{"compound": "ordered In0.5Ga0.5P0.5As0.5", "space_group": "Pmm2, #25", "method": "PET-OMAD-S (machine-learned potential)", "remark": "without LO-TO splitting", "highest phonon wavenumber at q = 0 (without LO–TO splitting) [cm⁻¹]": 330}
{"compound": "Ta4AuC2As", "space_group": "P-6m2", "method": "GGA-PBEsol", "remark": "without LO-TO splitting", "highest phonon wavenumber at q = 0 (without LO–TO splitting) [cm⁻¹]": 667}